First-principles data

Calculations on the (100) surface of NbRuNiAl (I-4m2) (6.0 Å film) with DFT-r2SCAN yield a work function of 4.30 eV.
With MS1, we obtain for Mo(Sc) in AlB2-type scandium diboride (substitution level 1/18) (remark: doubtful: it includes the strain energy of another functional's geometry) a substitution energy of 0.22 eV.
With DFT-HSE06, we obtain for In(Si) in trigonal BaSr2MgSi2O8 (P-3m1) (substitution level 1/6) a calculated widest gap near the Fermi level of 2.934 eV, a calculated gap between filled and empty levels of 2.438 eV, a net spin moment of the cell of 1 μB and a largest spin moment on one atom of 0.557 μB.
Calculations on Sn(Cu)× (next to 1 Au, 2 Cu and 5 Sn) in monoclinic AuCu6Sn5 (Pm) (24-atom supercell) with DFT-r2SCAN yield a mean outward shift of the defect site's first shell of neighbours of 0.192 Å and a largest shift of a host atom of 0.467 Å.
Calculations on Al substituting for Zn in Pd8Zn2P (P4/mmm) (1 in 8) with DFT-HSE06 (remark: doubtful: it includes the strain energy of another functional's geometry) yield a substitution energy of -1.39 eV.
With DFT-HSE06, we obtain for the (110) surface of NiSbO2 (C2221) (8.8 Å film) (remark: doubtful: it includes the strain energy of another functional's geometry) a surface energy of 0.15 J/m2.
Calculations on the (100) tetragonal Zr6PdIn surface (I4/mmm) (film thickness 8.8 Å) with WC (remark: doubtful: it includes the strain energy of another functional's geometry) yield a surface energy of 1.75 J/m2.
Calculations on monoclinic BaWN3 (C2/m) with DFT-HSE06 yield an energy of formation of -0.60 eV/atom.
With DFT-HSE06, we obtain for the (100) surface of Sc2Zn2Sn (P4/mbm) (10.2 Å film) a density of states within about 0.2 eV of the Fermi level of 0.488 states/eV per atom.
With rev-vdW-DF2, we obtain for triclinic Sn3SiAs4S4 (P1) a hole mass (harmonic mean over directions) of 0.755 m_e.
With HSE06+D3(BJ), we obtain for an ultrathin sheet of orthorhombic NdTe3 (neodymium tritelluride) (Cmcm) (number of layers: 2) a calculated band gap of 0.00 eV.
With DFT-PBEsol, we obtain for the (100) orthorhombic Cd3Se2Te surface (Imm2) (film thickness 13.2 Å) a surface energy of 0.30 J/m2.
With MACE-MPA-0 (machine-learned potential), we obtain for the (100) surface of V8Cr (I4/mmm) (13.3 Å film) a surface energy of 2.81 J/m2.
With DFT-PBEsol, we obtain for a neutral S vacancy (site 3 of 3) in BeLa3CrS7 (P63) (24-atom cell, from the pure elements) (remark: not the ground state) a defect formation energy of 2.79 eV.
With WC, we obtain for cubic La4Po3Te (Pm-3m) (remark: doubtful: it includes the strain energy of another functional's geometry) an energy of mixing from LaPo and LaTe in the Fm-3m structure of 5.811 meV/atom.
With SevenNet-0 (machine-learned potential), we obtain for RuO2 (C2/m) an energy of formation of -0.94 eV/atom. Experimentally, RuO2 (P42/mnm) has a formation enthalpy of -72.8 kcal/mol (298 K).
With PBEsol+DMFT, we obtain for trigonal Ni2AuInSb (P3m1) a calculated band gap of 0.00 eV.
With DFT (LDA), we obtain for the (10-10) trigonal AuCuSn2 surface (P-3m1) (film thickness 7.3 Å) a work function of 4.35 eV.
Calculations on monoclinic Hf2Zr3TiFeSe2 (Cm) with HSEsol yield a calculated band gap of 0.00 eV.
With PET-MAD-S 1.6 (machine-learned potential), we obtain for monoclinic Sc2BiSe (C2/m) a shear modulus (Hill average) of 38.51 GPa, a Young's modulus (Hill average) of 95.99 GPa, a Poisson's ratio (Hill average) of 0.246, a longitudinal speed of sound in a polycrystal of 4.137 km/s, a transverse speed of sound in a polycrystal of 2.401 km/s and an elastic Debye temperature of 277.0 K.
With DFT-PBEsol, we obtain for Ag(Pd) in tetragonal Pt9Pd2Sb (P4/mmm) (substitution level 1/8) a substitution energy of 0.14 eV.
With PET-OMat-S (machine-learned potential), we obtain for tetragonal CrAg8 (I4/mmm) a lowest optical phonon at the zone centre (negative if imaginary) of 83.47 cm⁻¹.
With DFT-HSE06, we obtain for the (110) cubic V3Ir surface (Fm-3m) (film thickness 4.2 Å) (remark: doubtful: it includes the strain energy of another functional's geometry) a surface energy of 2.94 J/m2.
With DFT-HSE06, we obtain for BaPb2Sc4O9 (R-3m) an energy of formation of -2.92 eV/atom.